{"compound": "normal-density amorphous SiO2 prepared by bond switching with a single Mo interstitial", "system": "defect charge +3, energetically preferred site of each cell, arithmetic mean over cells", "method": "r2SCAN", "remark": "this method missed its lab check; the glass is a bond-switching model", "nearest-neighbor distance of Mo [Å]": 2.05}
{"compound": "an extra Mo atom in amorphous ZrO2", "system": "charge +1, mean over cells' lowest sites", "method": "r2SCAN", "remark": "this method missed its lab check; a learned potential made the glass; charge or spin leaves the guest in some cells", "nearest-neighbor distance of Mo [Å]": 2.08}